SO2 adsorbate on a distorted, bare cubic TaN(100) slab, molecularly adsorbed at 0.65 per nm² by vdW-DF2 (remark: distant slab atoms move, so it may depend on the cell's size; the thin slab distorts; the surface is metastable, as it has a lower form) -> d_min(O_ads-Ta_surf) 2.11 Å
H2O adsorbate on the clean (110) surface of tantalum, molecularly adsorbed at 0.81 per nm² by rev-vdW-DF2 (remark: at best metastable, as a reacted form is lower in r2SCAN+rVV10) -> d_min(O_ads-Ta_surf) 2.43 Å